First-principles data

| Crystal | Space group | Case | Functional | Remark | Result |
|---|---|---|---|---|---|
| Ga2AlAs3 | I-4m2 | at 0.5 GPa | r²SCAN | - | lattice parameter a 4.005 Å; lattice parameter c 16.94 Å; crystallographic density D_x 4.781 g cm⁻³; mean NN distance 2.448 Å; d_min(Ga–first shell) 2.449 Å; largest Ga–ligand distance in the first coordination shell 2.453 Å |
| TiNbGa6 | P4/mmm | - | r²SCAN+rVV10 | - | E_form -0.40 eV per atom |
| Pt2Cu3 | R-3m | - | vdW-DF3-opt1 | - | mean atomic volume 13.2 A^3/atom |
| In2Ga2N3As | Pmm2 | - | r²SCAN | - | lowest zone-centre optic mode frequency (negative when imaginary) 63.38 cm⁻¹ |
| SnSiO4 | I-4 | - | HSE06+BSE | - | lowest direct exciton binding energy 1.519 eV; excitation energy of the lowest-lying bright excitonic state 4.160 eV; index of refraction at 589 nm (excitons included) 1.698 |
| BaPH | R3m | - | r²SCAN | - | electron band mass 0.45 m_e |
| SnSiGe2 | Pm | +1% uniaxial strain along [010] | PBEsol+SOC | - | N(E) within ~0.2 eV of E_F 0.043 states/eV per atom |
| Na3Ba3P2Sb | P-62m | - | r²SCAN | doubtful | low-frequency dielectric constant 19.8 |
| sodium aurate | Cmcm | - | HSE06+BSE | - | lowest direct exciton binding energy 1.658 eV |
| SrPdZn4 | F-43m | on the lattice of SrPdAu4 | r²SCAN | - | mean NN distance 2.878 Å; mean distance d_avg of the 6 nearest atoms from the Zn site 2.771 Å |
| AlBN2 | R3m | - | HSE06+BSE | - | index of refraction at 589 nm (excitons included) 2.280 |
| CsRbK2I4 | P2/m | - | GGA-PBEsol | - | lowest zone-centre optic mode frequency (negative when imaginary) 24.01 cm⁻¹; average ε_∞ 2.923; orientationally averaged refractive index in the long-wavelength limit 1.710 |